HSE06 ΔSCF on r2SCAN+rVV10 geometries predicts that a surface Zr atom (bonded to 6 O, and to O of the adsorbate; 1.3 Å below the adsorbate-free surface's top heavy atom) beside intact adsorbed iPrOH on bare monoclinic ZrO2(-111) (coverage 0.75 per nm²) (remark: its lab check passed, but had no case like this; its calibration, in a metal, may not carry over; less sure for a transition metal in a compound) has a binding energy Eb of the zirconium 3d5/2 level with respect to the vacuum level of the surface without adsorbates (calibrated to one measured line) of 186.82 eV.